formula & symmetry & method & result \\
\hline
alpha-La$_2$W$_2$O$_9$ (10$\bar{1}$) & - & r2SCAN & specific surface energy 0.6 J m⁻² \\
Mg(OH)F & Pnma & r²SCAN's bands fitted to HSE06's (with spin-orbit coupling) & HSE06 band gap of the underlying bands, including spin–orbit coupling 6.84 eV \\